* triclinic Cu2 In1 S3 Sc1 Te1 (P1): PET-OMat-S (machine-learned potential) elastic Debye temperature 232.1 K
* CdHgZn2Te4 (R3m): r²SCAN lowest optical phonon at the zone centre (negative if imaginary) 21.04 cm⁻¹
* tetragonal O4 Rh1 Ta1 (I41md): r2SCAN+rVV10 volume 11.1 Å³ per atom
* hexagonal Cd1 Rb2 Sb2 Zn1 (P-6m2): r²SCAN energy of formation -0.49 eV per atom
* cubic Fr2 H6 Pd1 (Fm-3m): GGA-PBEsol calculated band gap 3.35 eV
* tetragonal Cu4 W1 (I4/m): HSE calculated band gap 0.00 eV
* monoclinic Cs1 H2 Si1 (C2): r²SCAN density 2.447 g/cm³, mean distance to the nearest neighbour 1.922 Å, lattice constant a 12.28 Å, lattice constant b 5.778 Å, lattice constant c 8.312 Å, β of the conventional cell 131.4 °
* Bi5SbWO12 (P1): r²SCAN mean distance from Sb to its 7 nearest neighbours 2.576 Å
* β-tin (I41/amd), +1.2% biaxial strain in the (100) plane: r²SCAN lattice constant c 3.233 Å, density 7.081 g/cm³, mean distance to the nearest neighbour 3.047 Å, shortest distance from Sn to its first shell of neighbours 3.047 Å, longest distance from Sn to its first shell of neighbours 3.233 Å, strain normal to the (100) plane -1.390 % [lab value: unstrained Sn (tetragonal, I41/amd): a = 5.832, c = 3.182 Å (powder, 298 K, X-ray diffraction); unstrained Sn (white tin, I41/amd): density = 7.3 g/cm³ (293 K)]
* tetragonal Au2 Br1 I1 (P42cm): rVV10 calculated smallest direct gap 1.263 eV
* hexagonal La2 Ni1 Sb2 Zn1 (P-6m2): r²SCAN density of states within about 0.2 eV of the Fermi level 0.631 states/eV per atom, Drude plasma energy (mean over directions) 3.010 eV, Drude plasma energy (in the basal plane) 3.623 eV, Drude plasma energy (along c) 0.965 eV, resistivity times mean free path, ρλ (mean over directions) 22.90 10⁻¹⁶ Ω m², resistivity times mean free path, ρλ (in the basal plane) 15.91 10⁻¹⁶ Ω m²
* triclinic S1 Se4 Sn2 Te3 Ti2 (P1), +3.6% shear strain between [010] and [001]: PBEsol0 calculated band gap 1.56 eV
* NaLiZrF6 (P312): AM05 (remark: doubtful) mean electron mass 5.88 electron masses
* monoclinic Ge1 Hf1 P4 Sn2 (Cm): GGA-PBEsol (remark: without LO-TO splitting) top optical phonon 407 cm⁻¹
* hexagonal B1 Ba1 Ca1 F1 O3 (P-6): GGA-PBEsol static permittivity 14.3
* FePt2Ni (P4/mmm), -0.75% uniaxial strain along [001]: r²SCAN lattice constant a 3.865 Å, lattice constant c 3.613 Å, density 15.53 g/cm³, mean distance to the nearest neighbour 2.645 Å, shortest distance from Ni to its first shell of neighbours 2.645 Å, longest distance from Ni to its first shell of neighbours 2.733 Å [lab value: unstrained FePt2Ni (ferronickelplatinum, P4/mmm): a = 3.871, c = 3.635 Å, density = 15.39 g/cm³ (calculated from X-ray cell)]
* monoclinic La1 Nb1 O6 Sr2 (C2/m): WC calculated band gap 3.21 eV
* MgCd2HgS4 (I-42m), +0.5% biaxial strain in the (001) plane: r²SCAN calculated band gap 1.58 eV
* CdCN2 (R-3m), +3% biaxial strain in the (11-20) plane: r²SCAN (remark: without LO-TO splitting) top optical phonon 2045 cm⁻¹
* monoclinic Co1 Ir1 Si2 (P21): GGA-PBEsol (remark: without LO-TO splitting) top optical phonon 423 cm⁻¹
* trigonal Ge1 Si5 (P3m1), at 1 GPa: r²SCAN (remark: without LO-TO splitting) top optical phonon 513 cm⁻¹
* orthorhombic Be1 Cd4 S1 Te4 (Imm2): GGA-PBEsol highest zone-centre vibration of the computed cell 451.5 cm⁻¹
* orthorhombic Bi1 Hf2 Na1 O6 (Imm2): AM05 mean electron mass 0.64 electron masses
* SrHgIn2Ge (I4mm), -1.6% biaxial strain in the (110) plane: HSE (remark: without LO-TO splitting) top optical phonon 192 cm⁻¹